First-principles data

Task: estimate the SevenNet-0 (machine-learned potential) result for ZnCd2Ga2GeO8 (space group Cm) (remark: doubtful: the cell and its end members may not have kept one structure).
Answer: energy of mixing from Cd3Ga2GeO8 and Zn3Ga2GeO8 in the Cm structure -14.00 meV/atom

Q: What does r2SCAN give for Y3Th (space group Pm-3m)?
A: The volume is 32.7 Å³ per atom.

Q: What does PBE give for FeO<sub>4</sub>Ta (space group P2<sub>1</sub>/c)?
A: The computed widest gap near the Fermi level is 0.550 eV and the computed gap between filled and empty levels is 0.550 eV.

Task: estimate the PBE0@PBE result for the O<sub>5</sub>Ta<sub>2</sub>(010) surface (space group Cmmm) (film 6.5 angstroms in thickness).
Answer: electron affinity 2.69 eV
As measured, O5Ta2 (phase not stated) has an electron affinity of 3.2 eV.

Task: estimate the PET-OMat-S (machine-learned potential) result for Al<sub>4</sub>GaP<sub>5</sub> (space group I-4) (remark: without LO-TO splitting).
Answer: highest zone-center phonon frequency 428 cm⁻¹

Task: estimate the rigid-ion Morse (force field) result for Mg<sub>3</sub>O<sub>4</sub>Zn (space group P-43m).
Answer: bulk modulus 128 GPa

Q: What does PBEsol give for Al<sub>6</sub>NbTa (space group C2/m)?
A: The shortest distance between two atoms is 2.701 Å.

Task: estimate the r2SCAN result for Ca<sub>3</sub>F<sub>8</sub>Mg (space group Pm-3m).
Answer: volume 12.6 Å³ per atom

Q: What does PET-MAD-S 1.6 (machine-learned potential) give for the (100) surface of Li2Mg (space group Cmcm) (9.8 Å film)?
A: The surface energy is 0.59 J/m².

Q: What does HSE06@PBE give for Ge3Si4 (space group Cm)?
A: The computed widest gap near the Fermi level is 0.894 eV and the computed gap between filled and empty levels is 0.894 eV.

Task: estimate the PBE result for Al<sub>5</sub>InY<sub>2</sub> (space group I4/mmm).
Answer: density of states within about 0.4 eV of the Fermi level 0.357 states/eV per atom, shear modulus (Hill average) 55.74 GPa, Young's modulus (Hill average) 132.4 GPa, highest zone-centre vibration of the computed cell 278.6 cm⁻¹, energy of mixing from YAl3 and YIn3 in the Pm-3m structure 32.80 meV/atom and Poisson's ratio (Hill average) 0.188

Q: What does MACE-MPA-0 (machine-learned potential) give for the NbRu<sub>2</sub>Ti(110) surface (space group P4/mmm) (film 8.7 angstroms in thickness)?
A: The surface energy is 2.22 J/m².

Task: estimate the r2SCAN result for the CoMo<sub>2</sub>S<sub>4</sub>(100) surface (space group C2/m) (film 11.3 angstroms in thickness).
Answer: work function 3.92 eV

Task: estimate the HSE06@PBE result for the Al<sub>2</sub>InP<sub>3</sub>(100) surface (space group I-4m2) (film 5.9 angstroms in thickness).
Answer: ionization potential 5.88 eV

Q: What does PBE give for MoRb4SeS3 (space group R3m, #160)?
A: The net magnetic moment is 0.22 μB per atom.

Task: estimate the PBE result for Ba<sub>2</sub>HfO<sub>6</sub>Zr (space group P4/mmm) (remark: doubtful).
Answer: hole mass (harmonic mean over directions) 1.286 m_e